| Crystal | Symmetry | Case | Theory | Theoretical energy band gap [eV] |
|---|---|---|---|---|
| Nb2W2O11 | R-3m | - | HSEsol | 3.65 |
| Nb5W2 | I4/mmm | (100) surface, 8.0 Å film | HISS | 0.00 |